DFT results

Within RPBE, grain boundary diffusion of Ge along the Σ5 (310)[001] symmetric tilt grain boundary in fcc Au (remark: the same calculation in r2SCAN missed its lab check) is found to have an E(substitutional Ge) − E(most stable Ge state there) of 0.00 eV and an energy difference between the substitutional Ge–vacancy pair on Au sites and the most stable state of Ge there of 0.15 eV.